At the DFT (r2SCAN) level, O10 Rh3 Sr4 (No. 139) shows a μ_0M_s of 0.18 T and an electron spin polarisation at ε_F of -86 %.
According to DFT (r2SCAN), Fe4Ge (P-1) has a μ_0M_s of 1.99 T and an electron spin polarisation at ε_F of 0.0 %.